Simulation summary

PET-OMat-S (machine-learned potential) gives LaMnC2 (#76) a lowest Γ-point phonon frequency excluding acoustic modes (imaginary reported as negative) of 58.67 1/cm. HSE06+D3 predicts that ordered Zr0.25Ti0.75Se3 (#8) (+1% uniaxial strain along [100], other dimensions held) has a mean nearest-neighbour distance of 2.455 Å, a smallest first-neighbour distance of zirconium of 2.674 Å and a first-shell Zr bond distance (max.) of 2.891 Å. GGA-PBEsol predicts that NiCo2HfO6 (#146) (+2.4% biaxial strain in the (0001) plane) (remark: doubtful) has a hole effective mass (harmonic mean over directions) of 4.739 m₀, a max. atomic spin moment ms of 1.457 μB and an E(ε) − E(0) of 10.13 meV per atom. LDA gives ordered Cd0.25Hg0.5Zn0.25Te (#160) a mean density of states in a window of roughly ±0.2 eV centred on EF of 0.489 states/eV per atom. revM06 gives Cs4CdZnPb2 (C2/m) a calculated band-gap energy of 1.50 eV. GGA-PBEsol gives NaLaZr2O6 (#146) a V/N of 13.4 A^3/atom. PET-OMat-S (machine-learned potential) gives Sc3Te4 (C2/m) (remark: without LO-TO splitting) a highest optical phonon frequency at Γ of 256 1/cm. GGA-PBEsol gives Al3P2As (#15) a V/N of 16.7 A^3/atom. TM gives Ta2NbIr3In3 (#38) a mean density of states in a window of roughly ±0.2 eV centred on EF of 0.428 states/eV per atom. HSE predicts that Cs2TaBr6 (#225) (remark: doubtful: the result may have an error that comes from the set-up or the analysis) has a C11 of 0.25 GPa and a C12 of -14.23 GPa. r²SCAN predicts that ordered Ta1.5Nb0.5O3 (#2) (+1.2% uniaxial strain along [100]) (remark: doubtful) has an electron band mass of 1.94 m₀. rSCAN gives KVCl6 (F-43m) (+1% uniaxial strain along [111]) a calculated band-gap energy of 1.04 eV. r²SCAN gives MgSc2GeN4 (I-42m) (-0.5% uniaxial strain along [100]) a V/N of 13.2 A^3/atom. GFN1-xTB (tight binding) predicts that GeSi5C6 (#115) (on the lattice of SnSi5C6) has a G_VRH of 131.2 GPa, an E_Hill of 318.9 GPa, a C11 of 384.9 GPa, a C12 of 49.49 GPa and a C13 of 124.8 GPa. HSE predicts that MgTi2C (R3m) has a V/N of 15.3 A^3/atom. r²SCAN gives CoAg2Cu3 (#156) (remark: doubtful) a spin polarization ratio near the Fermi energy of -33.20 %. HSE06+D3 predicts that C4Br2F6Te (#15) has a calculated band-gap energy of 3.74 eV. r²SCAN predicts that WCu3 (#123) has a V/N of 12.7 A^3/atom. rev-vdW-DF2 gives AsTe2 (#12) (remark: doubtful: the gap is so narrow that the bands may be crossed or inverted) a calculated minimum direct band gap of 0.259 eV. HLE17 predicts that CdI2-type hafnium diselenide has a hole effective mass (harmonic mean over directions) of 0.315 m₀. LDA gives Ti2Si2MoC5 (P3m1) (P3m1 order with 25% unlike pairs) a mean density of states in a window of roughly ±0.4 eV centred on EF of 0.322 states/eV per atom. TPSSh gives MgAg2SnSe4 (#121) (+0.75% biaxial strain in the (110) plane) a calculated minimum direct band gap of 0.851 eV. r²SCAN predicts that CsInZnSe2 (#67) (remark: doubtful) has an electron band mass of 0.22 m₀. GGA-PBEsol gives CdAsP (C2) a ρ_calc of 5.931 g/cm^3, a mean nearest-neighbour distance of 2.491 Å, a unit cell dimension a of 7.383 Å, a unit-cell parameter b of 5.559 Å, a cell length c of 6.246 Å and a lattice angle β of the conventional cell of 107.5 deg.